Calculated properties

| compound | symmetry | system | functional | remark | E(1+/1−) - E<sub>VBM</sub> [eV] | E<sub>CBM</sub> - E(1+/1−) [eV] |
|---|---|---|---|---|---|---|
| hafnium(IV) oxide (HfO<sub>2</sub>) | P4<sub>2</sub>/nmc | La on the Hf site | HSE06 | less sure for a partly filled d or f shell; the host's gap may be too narrow; set by a bond between the host's own atoms, which hardly bind the guest; not checked against measurements | 1.45 | 4.89 |